{"formula": "monoclinic C3Cl3N3", "sg": "C2/c", "xc": "HSE06+D3(BJ)", "formation enthalpy [eV atom⁻¹]": -0.03}
{"formula": "rhombohedral MoTa4", "sg": "R-3m", "xc": "EAM (force field)", "V/N [Å3/atom]": 17.5}
{"formula": "rhombohedral ZnS2C2Se6F6", "sg": "R-3", "case": "at 8 GPa", "xc": "r2SCAN+D3(BJ)", "density of states within about 0.4 eV of the Fermi energy [states/eV per atom]": 0.096}
{"formula": "tetragonal GaCo2Ir2Fe2Si", "sg": "P-4m2", "xc": "DFT-LDA", "V/N [Å3/atom]": 11.8}
{"formula": "tetragonal AlAuSe2", "sg": "I-42d", "xc": "DFT (PBEsol)", "remark": "without LO-TO splitting", "highest Γ-point phonon frequency [cm-1]": 344}
{"formula": "tetragonal PbSeS", "sg": "P-4m2", "xc": "r2SCAN+D3(BJ)", "remark": "doubtful: it relaxed to a cell whose proportions differ from the given one's by over 8%", "elastic constant C33 [GPa]": 27.80, "elastic constant C44 [GPa]": 4.26, "ν_H": 0.387}
{"formula": "monoclinic Sn3Cu7", "sg": "C2/m", "case": "+1.5% uniaxial strain along [001]", "xc": "DFT (PBEsol)", "remark": "doubtful: the k-mesh, or the interpolation on it, may be too coarse", "strain energy per atom [meV atom⁻¹]": 0.362, "uniaxial tensile stress (negative in compression) [GPa]": 0.238}
{"formula": "tetragonal Tl2TeCl4I2", "sg": "I4/m", "xc": "vdW-DF3-opt1", "K_0 [GPa]": 19}
{"formula": "Kr", "sg": "P63/mmc", "xc": "r2SCAN meta-GGA", "remark": "doubtful: it includes the strain energy of another functional's geometry", "E − E_fcc [meV atom⁻¹]": 0.70}
{"formula": "cubic Ti4B3C", "sg": "Pm-3m", "xc": "PET-OMAD-S (machine-learned potential)", "longitudinal wave velocity of the polycrystalline aggregate [km/s]": 8.370, "transverse wave speed c_T in a polycrystalline solid [km/s]": 4.455, "Θ_D (elastic) [K]": 667.8}
{"formula": "hexagonal CuCo3LuC", "sg": "P6/mmm", "case": "+1.6% uniaxial strain along [0001]", "xc": "PET-OMat-S (machine-learned potential)", "V/N [Å3/atom]": 12.0}
{"formula": "Cu2Sn3Pb", "sg": "Pn-3m", "xc": "r2SCAN meta-GGA", "remark": "doubtful", "density of states within about 0.4 eV of the Fermi energy [states/eV per atom]": 0.511}